First-principles data

With r²SCAN-D4/SMD//B3LYP-D4, we obtain for Zr-O bond breaking by H2O2(aq), without O-O scission, in ZrO2 modeled as a Zr(OH)3-OZr(OH)3 cluster (3 further explicit waters, etchant at 1 mol/L, a path on which the metal first binds the new group) (remark: this method missed its lab check; includes the metal's uptake of water; the metal may hold too few waters; forms with a further bridge, which can be much lower, were left out) a Gibbs energy of the third intermediate relative to the separated reactants (with the bond whole and a new group other than water on the metal, 25 °C) of -105.2 kJ/mol, a Gibbs energy of the fourth transition state relative to the separated reactants (Zr-O breaks, 25 °C) of -48.4 kJ/mol and a Gibbs energy of the product complex relative to the separated reactants (25 °C) of -80.9 kJ/mol.